First-principles data

Task: estimate the DFT (r2SCAN) result for a Si_{P} center in CsPO2H2 (#62) (site fraction 1/8).
Answer: net spin magnetic moment per cell 1 μ_B and maximum atom-resolved spin moment 0.244 μ_B

Task: estimate the hybrid DFT (HSE06) result for a (001)-oriented Fe5Ni6Ge surface (#71) (5.2 Å thick film) (remark: doubtful: the cells may be in different spin or electronic states, so their differences needn't come from the stated change).
Answer: total magnetic moment per atom 1.68 μ_B/atom